{"compound": "Al1 Hf1 Ni4", "space_group": "No. 216", "method": "r²SCAN", "energy of formation [eV per atom]": -0.48}
{"compound": "Ba1 Bi2 Ir1", "space_group": "No. 63", "method": "r2SCAN+rVV10", "energy of formation [eV per atom]": -0.52}
{"compound": "In3 Pt3 Sr1", "space_group": "No. 59", "method": "r²SCAN", "energy of formation [eV per atom]": -0.75}
{"compound": "Cd3 F10 Rb4", "space_group": "No. 139", "method": "r²SCAN", "energy of formation [eV per atom]": -2.73}
{"compound": "Ba1 F11 Y3", "space_group": "No. 2", "method": "r²SCAN", "energy of formation [eV per atom]": -4.40}
{"compound": "Ba1 Ga2 In1 Ru1", "space_group": "No. 123", "method": "r²SCAN", "energy of formation [eV per atom]": -0.46}
{"compound": "Mn1 Ru1 Si2 Y1", "space_group": "No. 119", "method": "r²SCAN", "energy of formation [eV per atom]": -0.84}
{"compound": "yttrium pentaborate", "space_group": "No. 14", "method": "r²SCAN", "energy of formation [eV per atom]": -2.83}
{"compound": "Cu6 F12 Rh1", "space_group": "No. 148", "method": "r²SCAN", "energy of formation [eV per atom]": -1.62}
{"compound": "Fe1 Mg1 O4 Rh1", "space_group": "No. 91", "method": "r2SCAN+U", "energy of formation [eV per atom]": -1.86}
{"compound": "C4H3KN2O4", "space_group": "No. 15", "method": "r2SCAN+rVV10", "energy of formation [eV per atom]": -0.52}
{"compound": "Hf1 O6 Sc1 Ta1", "space_group": "No. 102", "method": "r²SCAN", "energy of formation [eV per atom]": -3.56}
{"compound": "AlTeBr", "space_group": "C2/m", "method": "r2SCAN+rVV10", "energy of formation [eV per atom]": -0.85}
{"compound": "Zr2Ni2Rh4B", "space_group": "I4/mmm", "method": "r²SCAN", "energy of formation [eV per atom]": -0.78}
{"compound": "B2 Ir5 P1 Sc2", "space_group": "No. 127", "method": "r²SCAN", "energy of formation [eV per atom]": -0.82}
{"compound": "Ag1 Sb3", "space_group": "No. 166", "method": "r2SCAN+rVV10", "energy of formation [eV per atom]": 0.11}
{"compound": "Au4 Cu1 Zn4", "space_group": "No. 139", "method": "r²SCAN", "energy of formation [eV per atom]": -0.17}
{"compound": "Ag1 F6 K1 Na1", "space_group": "No. 5", "method": "r²SCAN", "energy of formation [eV per atom]": -1.95}
{"compound": "Ir2Ga3", "space_group": "P-3m1", "method": "r²SCAN", "energy of formation [eV per atom]": -0.42}
{"compound": "Ca3Ni4Zn2", "space_group": "C2/m", "method": "r²SCAN", "energy of formation [eV per atom]": -0.22}
{"compound": "C12H11Cl3N3Ru", "space_group": "No. 2", "method": "r2SCAN+rVV10", "energy of formation [eV per atom]": -0.16}
{"compound": "ordered Zr0.5Ti0.5", "space_group": "No. 38", "method": "r²SCAN", "energy of formation [eV per atom]": 0.04}
{"compound": "Au3 Rb3 Sb2", "space_group": "No. 166", "method": "r2SCAN+rVV10", "energy of formation [eV per atom]": -0.51}
{"compound": "Nb4 Ta1 Ti1", "space_group": "No. 12", "method": "r²SCAN", "energy of formation [eV per atom]": 0.03}